Simulation summary

Crystal, System, Method, Remark, Result
a free-standing (011) film of 8 cation layers cut from polar orthorhombic (Pca21) Hf0.5Zr0.5O2, "polar axis c, Hf and Zr in alternate planes, with 1 HF taken up on each face per 37 Å² cell", one-shot HSE06 on r2SCAN+rVV10 orbitals and geometries, "not checked against measurements; includes the effect of the field from its faces' net charge; it may have no barrier to the lower form; rough, as the bare film leaves this phase; only metastable", adsorption energy per HF relative to the bare film (negative if favorable) -1.513 eV
clean GaAs(110) surface, "Cl atom (bonded to Hf, and to Ga of the surface; one of 2 alike) of intact adsorbed HfCl4, 0.74 nm⁻² coverage", r2SCAN on r2SCAN+rVV10 geometries, -, net Bader charge of the chlorine atom in the ground state -0.66 e; Bader charge of Cl with the core hole (hole charge included) 0.01 e; increase in the adsorbate's Bader electron population with the core hole (an overestimate of the charge transfer) 0.24
the sublimation 1/2 Ta2(OiPr)8(OMe)2(s) → TaC13H31O5(g), "molecular crystal, space group P-1, 1 formula unit per primitive cell", rev-vdW-DF2, this method missed its lab check on differences between like compounds; this functional's sublimation energies depend on the pseudopotentials, vibrationless sublimation energy Δ_subE at 0 K 152.4 kJ mol⁻¹; ΔH_subl at T = 298 K 148.2 kJ mol⁻¹
gas-phase reaction SnCl3(NiPr2) → SnHCl3 + iPrN=CMe2, -, ωB97M-V//PBE0-D3(BJ), not checked against measurements, enthalpy change of the reaction at 298 K 78.1 kJ mol⁻¹; reaction Gibbs free energy at 298 K and 1 bar 22 kJ mol⁻¹; reaction Gibbs free energy at 500 K and 1 bar -18 kJ mol⁻¹; reaction Gibbs free energy at 700 K and 1 bar -58 kJ mol⁻¹
NH4⁺-assisted Ta–O cleavage by aqueous HF2⁻ in the TaO(OH)2-OTaO(OH)2 model of Ta2O5, "3 more waters included explicitly, 1 mol dm⁻³ etchant with its components already associated, metal first takes up the new ligand", ωB97M-V/C-PCM//B3LYP-D4, "this method missed its lab check; no saddle was found, so a constrained structure stands in for it; in ωB97M-V/SMD it lies below a neighboring minimum, so is no barrier from that side; includes the metal's uptake of water; the metal may hold too few waters; forms with a further bridge, which can be much lower, were left out", "ΔG_TS4 relative to the sum of the isolated reactants (Ta-O scission, T = 25 °C) -133.0 kJ mol⁻¹"
"SiH3Cl adsorbate on NbSi2(10-12), Si-terminated", -, rev-vdW-DF2, "some starts fell apart, so it may be short-lived", change in zero-point vibrational energy (ZPVE) upon adsorption -0.02 eV; Bader charge on the adsorbate (net) -0.58 e; Δφ on adsorption at 1.53 nm² per adsorbate 0.06 eV; ω_max of the adsorbate (harmonic) 2128 cm⁻¹
gas-phase reaction ZnF(OH) → Zn(OH) + F, -, a collision-limit estimate on CCSD(T)//PBE0-D3(BJ), not checked against measurements, common logarithm of an upper bound on the high-pressure-limit rate constant in s⁻¹ at 200 °C -40.2; common logarithm of an upper bound on the high-pressure-limit rate constant in s⁻¹ at 300 °C -30.3; common logarithm of an upper bound on the high-pressure-limit rate constant in s⁻¹ at 400 °C -23.3
Me-amd transfer from adsorbed Al(N(CH3)2)2(Me-amd) to the Al/Ni-terminated NiAl(110) surface (leaving adsorbed Al(N(CH3)2)2), "Me-amd: N,N'-dimethylacetamidinate", harmonic transition-state theory on RPBE//rev-vdW-DF2, the saddle is mainly another motion than the bond's breaking, "log10 k_f(200 °C) in s⁻¹ 8.7; log10 k_f(300 °C) in s⁻¹ 9.6; log10 k_f(400 °C) in s⁻¹ 10.3; common logarithm of the rate constant of the back reaction in s⁻¹ per site, at 300 °C and unit coverages 5.5; log₁₀ of the surface reaction probability per collision from the gas phase at 300 °C -15.1"
a-Si3N4 surface bearing 4.3 NH2 groups and 4.3 NH groups per nm², "reaction N-H* + Ru(cymene)(chd) → N-Ru(cymene)(chd·H)* (Ru(cymene)(chd) = (1,3-cyclohexadiene)(p-cymene)ruthenium), surface cell area 1.16 nm², p = 10 Pa", transition-state theory on optB88-vdW//r2SCAN+rVV10, r2SCAN+rVV10 missed its lab check on sticking probabilities; a lower path may exist; crowded by its periodic images; its edge-sharing tetrahedra may be unusually reactive; one patch of a glass that a learned potential made; the slab has a lower form, "Arrhenius activation energy of the surface reaction starting from the adsorbed state at 250 °C 1.39 eV; log k (base 10, k in s⁻¹) for the surface reaction from the adsorbed state at 250 °C 0.3; decadic logarithm of the reverse reaction rate constant, k in s⁻¹, at 250 °C 7.0; log10 of the forward turnover frequency in s⁻¹ at 250 °C, neglecting the reverse reaction -3.4"
"conversion of surface-bound cyclo[C(CHCH)CCHCHCH] to cyclo[C(CHC)CCHCHCH] by O adatoms, with OH* as co-product, on Rh(211)", -, harmonic transition-state theory on r2SCAN+rVV10//rev-vdW-DF2, the same calculation in rev-vdW-DF2 missed its lab check on barriers; the slab's lower magnetic state isn't used, "log₁₀(k_1/s⁻¹), forward step, per site with θ = 1 for each adsorbed reactant, T = 200 °C 3.6; log₁₀(k_1/s⁻¹), forward step, per site with θ = 1 for each adsorbed reactant, T = 300 °C 5.2; log₁₀(k_1/s⁻¹), forward step, per site with θ = 1 for each adsorbed reactant, T = 400 °C 6.4; common logarithm of the rate constant of the back reaction in s⁻¹ per site, at 300 °C and unit coverages 2.7"
isolated neutral Rb–Ru diatomic system, "lowest-energy electronic solution found, vs. two non-interacting atoms", scalar-relativistic MP2, not checked against measurements, E_int at R = 1.6 Å 10.95 eV; E_int at R = 1.8 Å 3.402 eV; E_int at R = 2 Å 1.137 eV; E_int at R = 2.2 Å 0.169 eV; E_int at R = 2.4 Å -0.333 eV; E_int at R = 2.6 Å -0.599 eV
"HF/a-InGaZnO4 (coverage 1.7 nm⁻², clean starting surface)", "periodic surface cell, 1.16 nm² in area", r2SCAN+rVV10, "a rebuilt layer, which a real surface needn't reach; one patch of a glass that a learned potential made", number of broken back bonds per cell 1